Computed values

Ba₃SeTe₂ [#71] by DFT-HSE06 (remark: without LO-TO splitting) -> highest optical phonon frequency at Γ 110 cm⁻¹
TiRhCu₂ [#123] by HISS (remark: without LO-TO splitting) -> highest optical phonon frequency at Γ 248 cm⁻¹